W (Im-3m), [01-1] step (for a miscut toward (111)) on the (211) surface, unreconstructed, one layer high, from the vicinal (433) surface with terraces 6.4 Å wide | DFT (PBEsol) (remark: the same calculation in r2SCAN+rVV10 missed its lab check; not converged with the slab's thickness or the k-mesh; depends on the convention for the terraces' area, here their perpendicular projection) | formation energy per step-edge period: 379 meV | ledge energy per unit length: 84.8 meV/Å
amorphous Ga-Zn oxide (Ga:Zn = 1:2), O atom (bonded to 1 Ga and 3 Zn; 3.78 Å from the defect) at an O vacancy holding two H (charge +2; as one H on metal and a hydroxyl; the missing O was bonded to 2 Ga and 1 Zn; nearest metals Ga at 1.9 Å, Ga at 1.9 Å, Ga at 2.9 Å, Zn at 3.0 Å and Zn at 3.3 Å) | HSE06 on r²SCAN geometries (remark: such values missed their lab check; a learned potential made the glass) | ¹⁷O C_Q: 2.89 MHz
Al(dmap)I adsorbed on Al-terminated NiAl(100), dmap: 1-dimethylamino-2-propoxide | rev-vdW-DF2 (remark: some starts fell apart, so it may be short-lived) | d(Al–N) in the adsorbate: 2.06 angstrom | maximum C–N bond distance in the adsorbate: 1.49 angstrom | d(Al–I) in the adsorbate: 2.69 angstrom
a-In–Ga–Zn–O with cation ratio In:Ga:Zn = 2:3:1, O atom (bonded to 2 In and 1 Ga at 1.84 to 2.15 Å), defect-free, quenched sample 7 | HSE06 on r²SCAN geometries (remark: such values missed their lab check; a learned potential made the glass) | ¹⁷O C_Q: 5.26 MHz